loss of one I atom from adsorbed Al(C$_{2}$H$_{5}$)I to the surface, forming Al(C$_{2}$H$_{5}$)* and I*, on Al-terminated Al$_{3}$Ta(110); harmonic transition-state theory on RPBE//rev-vdW-DF2 (remark: the saddle has no imaginary mode on a rigid slab); log10 of the forward rate constant in s⁻¹ at 200 °C 10.3; log10 of the forward rate constant in s⁻¹ at 300 °C 10.7; log10 of the forward rate constant in s⁻¹ at 400 °C 11.0; log10 of the reverse reaction rate per site in s⁻¹ at unit coverages and 300 °C 12.3
cyclo[C(CH$_{2}$CH$_{3}$)CH$_{2}$CH$_{2}$CH$_{2}$CH]* + * → cyclo[C(CH$_{2}$CH$_{3}$)CH$_{2}$CH$_{2}$CHCH]* + H* on NiAl(110) (Al/Ni-terminated); harmonic transition-state theory on RPBE//rev-vdW-DF2 (remark: the reactant is unbound in this method, so this means little); log10 of the forward rate constant in s⁻¹ at 200 °C 0.4; log10 of the forward rate constant in s⁻¹ at 300 °C 2.6; log10 of the forward rate constant in s⁻¹ at 400 °C 4.1
SiI$_{2}$* → SiI* + I* on the Si-terminated C54-TiSi$_{2}$(111) surface; harmonic transition-state theory on r2SCAN+rVV10//rev-vdW-DF2 (remark: the same calculation in rev-vdW-DF2 missed its lab check on barriers); log10 of the forward rate constant in s⁻¹ at 200 °C 7.8; log10 of the forward rate constant in s⁻¹ at 300 °C 8.7; log10 of the forward rate constant in s⁻¹ at 400 °C 9.3; log10 of the reverse reaction rate per site in s⁻¹ at unit coverages and 300 °C 7.7; log10 of the reactive sticking coefficient at 300 °C 0.0
HI* + O* → OH* + I* on Co(0001); harmonic transition-state theory on optB88-vdW//rev-vdW-DF2 (remark: the same calculation in rev-vdW-DF2 missed its lab check on barriers; no saddle, as the path falls straight to the products); base-10 logarithm of the per-site forward rate constant in s⁻¹ at 200 °C and unit coverages 12.6; base-10 logarithm of the per-site forward rate constant in s⁻¹ at 300 °C and unit coverages 12.6; base-10 logarithm of the per-site forward rate constant in s⁻¹ at 400 °C and unit coverages 12.6; log10 of the reverse reaction rate per site in s⁻¹ at unit coverages and 300 °C -1.5
CH$_{3}$C(ads) → CH$_{3}$(ads) + C(ads) on Si-terminated Mo$_{3}$Si(110); harmonic transition-state theory on r2SCAN+rVV10//rev-vdW-DF2 (remark: the same calculation in rev-vdW-DF2 missed its lab check on barriers); log10 of the forward rate constant in s⁻¹ at 200 °C -6.9; log10 of the forward rate constant in s⁻¹ at 300 °C -3.5; log10 of the forward rate constant in s⁻¹ at 400 °C -1.0; log10 of the reverse reaction rate per site in s⁻¹ at unit coverages and 300 °C 2.1
reaction Ru(acac)* + O* → Ru(CH3C(O)CHC(CH2)O)* + OH* on Ru(10-15), acac: acetylacetonate; harmonic transition-state theory on RPBE//rev-vdW-DF2; base-10 logarithm of the per-site forward rate constant in s⁻¹ at 200 °C and unit coverages -5.3; base-10 logarithm of the per-site forward rate constant in s⁻¹ at 300 °C and unit coverages -2.3; base-10 logarithm of the per-site forward rate constant in s⁻¹ at 400 °C and unit coverages -0.1; log10 of the reverse reaction rate per site in s⁻¹ at unit coverages and 300 °C -3.5
the reaction CHC* → CH* + C* on Si-terminated ZrSi2(021) (axes c < a < b); harmonic transition-state theory on r2SCAN+rVV10//rev-vdW-DF2 (remark: the same calculation in rev-vdW-DF2 missed its lab check on barriers); log10 of the forward rate constant in s⁻¹ at 200 °C -0.1; log10 of the forward rate constant in s⁻¹ at 300 °C 2.2; log10 of the forward rate constant in s⁻¹ at 400 °C 3.8; log10 of the reverse reaction rate per site in s⁻¹ at unit coverages and 300 °C -5.6
reaction Ti(CH3NCH2)(N(CH3)2)3* → Ti(N(CH3)2)3* + CH3NCH2* on Al-terminated Al3Ti(110); harmonic transition-state theory on RPBE//rev-vdW-DF2 (remark: the barrier may be too low, as DFT didn't follow the whole path); log10 of the forward rate constant in s⁻¹ at 200 °C 3.5; log10 of the forward rate constant in s⁻¹ at 300 °C 5.0; log10 of the forward rate constant in s⁻¹ at 400 °C 6.1; log10 of the reverse reaction rate per site in s⁻¹ at unit coverages and 300 °C 0.7
reaction Ti(N(CH3)2)(NH2)(Cp)* → Ti(N(CH3)2)(Cp)* + NH2* on N/Ti-terminated TiN(100); harmonic transition-state theory on optB88-vdW//rev-vdW-DF2 (remark: the same calculation in rev-vdW-DF2 missed its lab check on barriers); log10 of the forward rate constant in s⁻¹ at 200 °C -1.4; log10 of the forward rate constant in s⁻¹ at 300 °C 1.1; log10 of the forward rate constant in s⁻¹ at 400 °C 2.9; log10 of the reverse reaction rate per site in s⁻¹ at unit coverages and 300 °C 9.1
reaction Mo((CH3)3CN)2(N(CH3)2)* → Mo((CH3)3CN)(N(CH3)2)* + (CH3)3CN* on Mo/N-terminated β-Mo2N(001); harmonic transition-state theory on r2SCAN+rVV10//rev-vdW-DF2 (remark: the same calculation in rev-vdW-DF2 missed its lab check on barriers; the program warned about an electronic state; the barrier may be too low, as DFT didn't follow the whole path); log10 of the forward rate constant in s⁻¹ at 200 °C 1.7; log10 of the forward rate constant in s⁻¹ at 300 °C 3.7; log10 of the forward rate constant in s⁻¹ at 400 °C 5.1; log10 of the reverse reaction rate per site in s⁻¹ at unit coverages and 300 °C 3.0
dissociation of adsorbed CH$_{3}$CH(CH$_{2}$)NCHCNC(CH$_{2}$)CH$_{2}$ into adsorbed CH$_{3}$CH(CH)NCHCNC(CH$_{2}$)CH$_{2}$ and H on Ni(111); harmonic transition-state theory on optB88-vdW//rev-vdW-DF2 (remark: the same calculation in rev-vdW-DF2 missed its lab check on barriers); log10 of the forward rate constant in s⁻¹ at 200 °C 9.0; log10 of the forward rate constant in s⁻¹ at 300 °C 9.8; log10 of the forward rate constant in s⁻¹ at 400 °C 10.4; log10 of the reverse reaction rate per site in s⁻¹ at unit coverages and 300 °C 7.8
HCO* → CH* + O* on Si-precovered Co/Si-terminated CoSi(100) (13.7 Si/nm²), in-plane cell area 1.17 nm²; harmonic transition-state theory on r2SCAN+rVV10//rev-vdW-DF2 (remark: the same calculation in rev-vdW-DF2 missed its lab check on clean surfaces' barriers; the surface itself rearranges; the barrier may be far too high, as the path may not begin at the reactant's lowest pose; the slab's lower magnetic state isn't used); log10 of the forward rate constant in s⁻¹ at 200 °C -0.6; log10 of the forward rate constant in s⁻¹ at 300 °C 1.9; log10 of the forward rate constant in s⁻¹ at 400 °C 3.6
loss of one H atom from adsorbed CH$_{3}$CH(CH$_{3}$)N to the surface, forming CH$_{3}$C(CH$_{3}$)N* and H*, on Si-terminated CoSi$_{2}$(111); harmonic transition-state theory on r2SCAN+rVV10//rev-vdW-DF2 (remark: the same calculation in rev-vdW-DF2 missed its lab check on barriers); log10 of the forward rate constant in s⁻¹ at 200 °C 9.5; log10 of the forward rate constant in s⁻¹ at 300 °C 10.1; log10 of the forward rate constant in s⁻¹ at 400 °C 10.5; log10 of the reverse reaction rate per site in s⁻¹ at unit coverages and 300 °C 1.9
surface reaction W(OH)Cl$_{4}$(ads) + H(ads) → WCl$_{4}$(ads) + H$_{2}$O(ads) on W(110); harmonic transition-state theory on optB88-vdW//rev-vdW-DF2 (remark: the same calculation in rev-vdW-DF2 missed its lab check on barriers; only an estimate, as no saddle converged); base-10 logarithm of the per-site forward rate constant in s⁻¹ at 200 °C and unit coverages -0.4; base-10 logarithm of the per-site forward rate constant in s⁻¹ at 300 °C and unit coverages 2.2; base-10 logarithm of the per-site forward rate constant in s⁻¹ at 400 °C and unit coverages 4.1; log10 of the reverse reaction rate per site in s⁻¹ at unit coverages and 300 °C 8.7
elementary step *BO → *B + *O on Rh(111); harmonic transition-state theory on rev-vdW-DF2 (remark: this method missed its lab check on barriers); log10 of the forward rate constant in s⁻¹ at 200 °C -12.0; log10 of the forward rate constant in s⁻¹ at 300 °C -7.9; log10 of the forward rate constant in s⁻¹ at 400 °C -5.1; log10 of the reverse reaction rate per site in s⁻¹ at unit coverages and 300 °C 2.8
CH$_{3}$CH$_{2}$CH$_{2}$C* dissociation to CH$_{3}$CH$_{2}$CHC* + H* over the hexagonal MoSi$_{2}$(10-11) surface with Si termination; harmonic transition-state theory on optB88-vdW//rev-vdW-DF2 (remark: the same calculation in rev-vdW-DF2 missed its lab check on barriers); log10 of the forward rate constant in s⁻¹ at 200 °C 9.7; log10 of the forward rate constant in s⁻¹ at 300 °C 10.2; log10 of the forward rate constant in s⁻¹ at 400 °C 10.6; log10 of the reverse reaction rate per site in s⁻¹ at unit coverages and 300 °C 8.3